formula, space group, system, theory, calculated band gap [eV]
NbRuCN, Amm2, on the lattice of RuMoCN, HSE06 hybrid DFT, 0.00